C₂₆H₂₄N₂NiO₂S₄ (P1̄); r2SCAN+rVV10; enthalpy of formation: -0.05 eV/atom
Rb4HI2Cl (P2/m); r2SCAN+rVV10; effective mass of electrons along the crystallographic b axis: 0.73 m_e; conduction-band effective mass at 11° from the normal to the (001) plane: 0.88 m_e; me* (11° from [100]): 1.9 m_e
strontium silver chloride SrAgCl₄ (Pmmn); r2SCAN+rVV10; partial DOS of Ag 4d states at EF per eV and Ag atom: 0.23; partial DOS of Sr 4d states at EF per eV and Sr atom: 0.007; partial DOS of Cl 3p states at EF per eV and Cl atom: 0.12
indium selenide InSe₃ (P1); r2SCAN+rVV10; elastic stiffness constant C11: 56.8 GPa; elastic stiffness constant C12: 9.8 GPa; elastic stiffness constant C13: 12.8 GPa; elastic stiffness constant C22: 27.9 GPa; elastic stiffness constant C23: 20.5 GPa; elastic stiffness constant C33: 43.0 GPa